Simulation summary

1. Pb4Hg2Se4TeS [Cm]: r²SCAN mean distance from the Pb site to its 4 nearest neighbours 2.953 Å